Computed values

Formula	Symmetry	System	Method	Remark	Result
ZrHfO₄	Pc	aluminum on the hafnium site next to fluorine on the oxygen site, polar orthorhombic, layer-by-layer Hf/Zr ordering on (001), defect charge -1, total spin 1/2, O site (nearest neighbors: 2 Hf + 1 Zr, avg. 2.11 Å), defect point group ≈ C1	r²SCAN on HSE06 geometries	-	total net spin on aluminum atoms 0.00 electrons; total net spin on fluorine atoms 0.01 electrons; total net spin on hafnium atoms 0.13 electrons; total net spin on oxygen atoms 0.29 electrons; total net spin on zirconium atoms 0.57 electrons
orthorhombic IrSi	Pnma	diffusion of interstitial fluorine, F on the Si site with that atom kicked out in the ground state, along the fastest diffusion direction, [010], at 1 bar F₂, assuming a dilute solution and no compound formation	PBEsol + harmonic transition-state theory on rescaled r²SCAN geometries and vibrations	not checked against measurements; the barrier along one axis is at rougher settings; one hop wasn't confirmed by a DFT saddle, so a barrier may be higher	log₁₀ of the permeability Φ (atoms m⁻¹ s⁻¹) at 100 °C 1.7; log₁₀ of the permeability Φ (atoms m⁻¹ s⁻¹) at 400 °C 8.6; log₁₀ of the permeability Φ (atoms m⁻¹ s⁻¹) at 800 °C 11.9
gas-phase ion-pair formation e⁻ + Ga(MeCp)Me → GaMe⁺ + MeCp⁻ + e⁻	-	-	CCSD(T)//ωB97X-D3(BJ)	not checked against measurements	thermochemical threshold at 0 K 7.43 eV
fluorinated wurtzite ZnO(10-10), with 11.9 F per nm²	-	Cl atom (in Cl2HSi; bonded to Si; Cl-Si 2.03 Å) of reacted SiHCl3 (split into Cl2HSi (on O) and Cl (on Zn)), coverage 0.75 per nm²	HSE06 ΔSCF on r²SCAN+rVV10 geometries	its lab check passed, but had no case like this; the surface is metastable, as it has a lower form; other products may be lower	Cl 2p3/2 binding energy (referenced to the vacuum level of the adsorbate-free surface, calibrated to one measured line) 206.82 eV
glassy Ta₂O₅	-	reaction Ta-O + HBr → Ta-Br + H-O of one molecule with one Ta-O bond, product state for one 1.89 Å Ta–O bond chosen for a low-energy transition state, attacked Ta bonded to 5 O, leaving O bonded to 2 Ta with a bond angle of 160°	r²SCAN+rVV10	a learned potential made the glass; the molecule splits at another bond first; the attacked bond doesn't fully break	atoms-in-molecules (AIM) charge on the Ta undergoing attack 2.89 e; leaving O Bader charge -1.26 e; Bader charge on the Br atom of the molecule -0.58 e; q_Bader(transferred H) 0.65 e
glassy ZrSiO₄	-	one triplet O2 molecule, at one cell's bottleneck, in a ring of 2 Zr, 3 Si and 5 O atoms, centred 1.89 Å from the nearest atom of the undisturbed glass, closest contact O to O 2.21 Å	r²SCAN+rVV10	a learned potential made the glass; the search can miss sites where the gas takes an electron or reacts	hop length 2.5 Å; maximum net displacement of a glass atom in the jump over the barrier 0.8 Å; migration energy Em for that individual jump from its shallower side, computed with coarser settings 0.09 eV; single-jump Ea from the more stable side (coarser settings) 0.65 eV
2H-MoS2 (P63/mmc) with As on 1.56% of the S sites (5.8×10²⁰ cm⁻³)	-	bulk layered crystal, periodic array of neutral dopants, at the undoped r2SCAN+rVV10 lattice, no spin-orbit coupling	r²SCAN on r²SCAN+rVV10 geometries	not checked against measurements	free holes per dopant 1
reaction Ni(Cp)* + H* → Ni* + CpH* on Ni/Si-terminated NiSi(010) (axes b < a < c)	-	-	rev-vdW-DF2	this method puts whole depositions too far uphill	ΔE_rxn (species adsorbed separately) -0.29 eV